Computed values

PBEsol run on CrFe5Ni6 in C2/m, (100) surface, 18.2 Å film (remark: doubtful) finished: E_vac − EF = 5.13 eV
HSEsol run on Mg5AgIn4 in P4/mmm, (110) surface, 4.6 Å film finished: E_vac − EF = 3.91 eV
rSCAN run on SnPtO4 in Cmmm, (100) surface, 9.8 Å film finished: E_vac − EF = 7.49 eV
r2SCAN+SOC run on Sc2PdCu2 in I4/mmm, (101) surface, 9.6 Å film finished: E_vac − EF = 3.34 eV
PBEsol run on Hf3Mn2Pd in P4/mmm, (110) surface, 4.5 Å film finished: E_vac − EF = 3.94 eV
HSE06 run on YTaGe in P4/nmm, (100) surface, 8.0 Å film finished: E_vac − EF = 3.83 eV
r2SCAN+SOC run on Ti3Nb2Ru5 in P4/mmm, (101) surface, 9.0 Å film finished: E_vac − EF = 3.92 eV
TM run on ZrPd2Zn2, (100)-oriented film, about 11 Å thick (on the ordered crystal's own axes) finished: E_vac − EF = 4.54 eV